DFT results

crystal; space group; functional; result
Y3NiIr2Al3; P-62m; DFT-r2SCAN; "main component Vzz of the EFG tensor at Y -5.60 ×10²¹ V/m²; Y-site field-gradient asymmetry parameter 0.10; main component Vzz of the EFG tensor at Ni -2.31 ×10²¹ V/m²; Ni-site field-gradient asymmetry parameter 0.00; unsigned quadrupole coupling constant (QCC) of Ni 9.07 MHz; highest ν_NQR(Ni) 4.53 MHz"
Mg10ZnIn6; P-31m; DFT-r2SCAN; "main component Vzz of the EFG tensor at Zn -1.47 ×10²¹ V/m²; Zn-site field-gradient asymmetry parameter 0.00; unsigned quadrupole coupling constant (QCC) of Zn 4.34 MHz; highest ν_NQR(Zn) 1.30 MHz; main component Vzz of the EFG tensor at In 8.01 ×10²¹ V/m²; In-site field-gradient asymmetry parameter 0.90"
Sr2Au3Al4Sb; P-4m2; DFT-r2SCAN; "main component Vzz of the EFG tensor at Sr 2.85 ×10²¹ V/m²; Sr-site field-gradient asymmetry parameter 0.88; unsigned quadrupole coupling constant (QCC) of Sr 21.0 MHz; highest ν_NQR(Sr) 3.27 MHz; main component Vzz of the EFG tensor at Sb -21.8 ×10²¹ V/m²; Sb-site field-gradient asymmetry parameter 0.00"
LiCrSnCl6; P-31c; r2SCAN+U; "main component Vzz of the EFG tensor at Li 0.012 ×10²¹ V/m²; Li-site field-gradient asymmetry parameter 0.00; unsigned quadrupole coupling constant (QCC) of Li 0.012 MHz; highest ν_NQR(Li) 0.006 MHz; main component Vzz of the EFG tensor at Cr 0.009 ×10²¹ V/m²; Cr-site field-gradient asymmetry parameter 0.94"
ScCuZn3; P2_1/m; DFT-r2SCAN; "main component Vzz of the EFG tensor at Sc 0.88 ×10²¹ V/m²; Sc-site field-gradient asymmetry parameter 0.33; unsigned quadrupole coupling constant (QCC) of Sc 4.67 MHz; highest ν_NQR(Sc) 0.990 MHz; main component Vzz of the EFG tensor at Cu 1.19 ×10²¹ V/m²; Cu-site field-gradient asymmetry parameter 0.20"
Y12Pd5In; Immm; DFT-r2SCAN; "main component Vzz of the EFG tensor at In 5.17 ×10²¹ V/m²; In-site field-gradient asymmetry parameter 0.02; unsigned quadrupole coupling constant (QCC) of In 96.5 MHz; highest ν_NQR(In) 16.1 MHz"
BaU2N4; Fd-3m; DFT-r2SCAN; "main component Vzz of the EFG tensor at Ba 0.00 ×10²¹ V/m²; main component Vzz of the EFG tensor at N 0.013 ×10²¹ V/m²; N-site field-gradient asymmetry parameter 0.00; unsigned quadrupole coupling constant (QCC) of N 0.0064 MHz; highest ν_NQR(N) 0.0048 MHz"
Sr2LaZn2As4; C2/m; r2SCAN+rVV10; "main component Vzz of the EFG tensor at Sr 1.50 ×10²¹ V/m²; Sr-site field-gradient asymmetry parameter 0.70; unsigned quadrupole coupling constant (QCC) of Sr 11.0 MHz; highest ν_NQR(Sr) 1.76 MHz; main component Vzz of the EFG tensor at La -1.67 ×10²¹ V/m²; La-site field-gradient asymmetry parameter 0.06"
Ba4PbTeBr2; P2/m; r2SCAN+rVV10; "main component Vzz of the EFG tensor at Pb -8.50 ×10²¹ V/m²; Pb-site field-gradient asymmetry parameter 0.63; main component Vzz of the EFG tensor at Te 5.63 ×10²¹ V/m²; Te-site field-gradient asymmetry parameter 0.81"
NaCuOsO5; C2/c; r2SCAN+U; "main component Vzz of the EFG tensor at Na 1.49 ×10²¹ V/m²; Na-site field-gradient asymmetry parameter 0.78; unsigned quadrupole coupling constant (QCC) of Na 3.75 MHz; highest ν_NQR(Na) 2.06 MHz; main component Vzz of the EFG tensor at Cu -4.44 ×10²¹ V/m²; Cu-site field-gradient asymmetry parameter 0.53"
bismuth metaphosphate (BiP3O9); C222_1; DFT-r2SCAN; "main component Vzz of the EFG tensor at Bi -12.0 ×10²¹ V/m²; Bi-site field-gradient asymmetry parameter 0.96; unsigned quadrupole coupling constant (QCC) of Bi 122 MHz; highest ν_NQR(Bi) 18.8 MHz"
Fe6Ga2Al; C2/m; DFT-r2SCAN; "main component Vzz of the EFG tensor at Ga -2.20 ×10²¹ V/m²; Ga-site field-gradient asymmetry parameter 0.22; unsigned quadrupole coupling constant (QCC) of Ga 9.08 MHz; highest ν_NQR(Ga) 4.58 MHz; main component Vzz of the EFG tensor at Al -2.05 ×10²¹ V/m²; Al-site field-gradient asymmetry parameter 0.23"
Chevrel-phase Mo3Se4; -; DFT-r2SCAN; "main component Vzz of the EFG tensor at Mo 3.21 ×10²¹ V/m²; Mo-site field-gradient asymmetry parameter 0.55; unsigned quadrupole coupling constant (QCC) of Mo 1.71 MHz; highest ν_NQR(Mo) 0.486 MHz"
LaAg2MnCl8; P-1; r2SCAN+U+rVV10; "main component Vzz of the EFG tensor at Mn -0.60 ×10²¹ V/m²; Mn-site field-gradient asymmetry parameter 0.91; unsigned quadrupole coupling constant (QCC) of Mn 4.81 MHz; highest ν_NQR(Mn) 1.29 MHz"
Fr2KCrCl6; Fm-3m; r2SCAN+U+rVV10; "main component Vzz of the EFG tensor at Fr 0.006 ×10²¹ V/m²; Fr-site field-gradient asymmetry parameter 0.00; main component Vzz of the EFG tensor at K 0.00 ×10²¹ V/m²; main component Vzz of the EFG tensor at Cr 0.00 ×10²¹ V/m²; main component Vzz of the EFG tensor at Cl 11.5 ×10²¹ V/m²; Cl-site field-gradient asymmetry parameter 0.00"
(H3O)2SiF6·2H2O; P21/c; r2SCAN+rVV10; "main component Vzz of the EFG tensor at Si -1.54 ×10²¹ V/m²; Si-site field-gradient asymmetry parameter 0.58"
MnRhTiSe4; Cm; DFT-r2SCAN; "main component Vzz of the EFG tensor at Ti -2.59 ×10²¹ V/m²; Ti-site field-gradient asymmetry parameter 0.00; unsigned quadrupole coupling constant (QCC) of Ti 15.5 MHz; highest ν_NQR(Ti) 3.31 MHz"
Ni7InSb2; I4/mmm; DFT-r2SCAN; "main component Vzz of the EFG tensor at In -2.89 ×10²¹ V/m²; In-site field-gradient asymmetry parameter 0.00; unsigned quadrupole coupling constant (QCC) of In 54.0 MHz; highest ν_NQR(In) 9.00 MHz; main component Vzz of the EFG tensor at Sb -7.78 ×10²¹ V/m²; Sb-site field-gradient asymmetry parameter 0.00"
Cs2CeHgCl6; Pmmn; r2SCAN+rVV10; "main component Vzz of the EFG tensor at Cs 4.30 ×10²¹ V/m²; Cs-site field-gradient asymmetry parameter 0.47; unsigned quadrupole coupling constant (QCC) of Cs 0.357 MHz; highest ν_NQR(Cs) 0.075 MHz"
YNi9Zn2; R-3m; DFT-r2SCAN; "main component Vzz of the EFG tensor at Y 5.60 ×10²¹ V/m²; Y-site field-gradient asymmetry parameter 0.00; main component Vzz of the EFG tensor at Zn -0.47 ×10²¹ V/m²; Zn-site field-gradient asymmetry parameter 0.00; unsigned quadrupole coupling constant (QCC) of Zn 1.40 MHz; highest ν_NQR(Zn) 0.420 MHz"
LaP5O14; P21/c; DFT-r2SCAN; "main component Vzz of the EFG tensor at La 9.76 ×10²¹ V/m²; La-site field-gradient asymmetry parameter 0.86; unsigned quadrupole coupling constant (QCC) of La 48.6 MHz; highest ν_NQR(La) 9.60 MHz"
RuRh3Al4; Pmmm; DFT-r2SCAN; "main component Vzz of the EFG tensor at Ru -6.20 ×10²¹ V/m²; Ru-site field-gradient asymmetry parameter 0.08; unsigned quadrupole coupling constant (QCC) of Ru 68.9 MHz; highest ν_NQR(Ru) 20.6 MHz"
ZrPt2Au; I-4m2; DFT-r2SCAN; "main component Vzz of the EFG tensor at Zr -1.16 ×10²¹ V/m²; Zr-site field-gradient asymmetry parameter 0.00; unsigned quadrupole coupling constant (QCC) of Zr 4.95 MHz; highest ν_NQR(Zr) 1.48 MHz"
C4H8N2OS; P2_1/c; r2SCAN+rVV10; "main component Vzz of the EFG tensor at O -14.9 ×10²¹ V/m²; O-site field-gradient asymmetry parameter 0.18; unsigned quadrupole coupling constant (QCC) of O 9.24 MHz; highest ν_NQR(O) 2.75 MHz; main component Vzz of the EFG tensor at S 20.5 ×10²¹ V/m²; S-site field-gradient asymmetry parameter 0.68"